Simulation summary

| Formula | Symmetry | Case | Functional | Surface energy [J/m²] |
|---|---|---|---|---|
| Ag2HgSiTeS3 | Cm | (001) surface plane | r²SCAN+rVV10 | 0.4 |
| orthorhombic lithium indium disulfide | - | (100) surface plane | r2SCAN meta-GGA | 0.6 |
| chalcopyrite lithium gallium ditelluride | I-42d | (110) surface plane | r2SCAN meta-GGA | 0.3 |
| K2ZrTe3 | P21/m | (101) surface | r2SCAN meta-GGA | 0.2 |
| Sc3ZrO | Cm | (20-1) surface plane | r²SCAN+rVV10 | 1.6 |
| RbSn3As3 | Pnma | (001) surface | r²SCAN+rVV10 | 0.3 |
| rock-salt argentous fluoride | - | (100) surface plane | r2SCAN meta-GGA | 0.3 |
| SnSi2O6 | C2/c | (110) surface plane | r2SCAN meta-GGA | 1.1 |
| Ba2Ge | Pnma | (001) surface plane | r2SCAN meta-GGA | 0.4 |
| TmPt3Si2 | Imma | (101) surface plane | r2SCAN meta-GGA | 0.9 |
| La8Sc7IrO24 | P-1 | (02-3) surface plane | r2SCAN meta-GGA | 1.3 |
| Sr2PdIn3 | Cm | (20-1) surface plane | r2SCAN meta-GGA | 0.5 |